{"compound": "nickel impurity at the Σ5 (310)[001] symmetric tilt boundary in fcc rhodium", "system": "substitutional at Rh site, 4.38 solute atoms/nm²", "method": "r²SCAN", "remark": "the functionals differ on the solute's moment", "moment on the Ni solute atom [μ_B]": 0.76}